DFT results

Ge$_6$S$_3$Se$_2$SnTe$_2$ (Imm2); BLYP (remark: doubtful: it includes the strain energy of another functional's geometry); energy of mixing ΔE$_{mix}$ (reference states: SnGe$_6$Se$_5$Te$_2$ and SnGe$_6$S$_5$Te$_2$, both in space group Imm2) 5.062 meV per atom
Ge$_6$S$_2$Se$_3$SnTe$_2$ (Imm2); r²SCAN (remark: doubtful: the cell and its end members may not have kept one structure); energy of mixing ΔE$_{mix}$ (reference states: SnGe$_6$Se$_5$Te$_2$ and SnGe$_6$S$_5$Te$_2$, both in space group Imm2) 1.712 meV per atom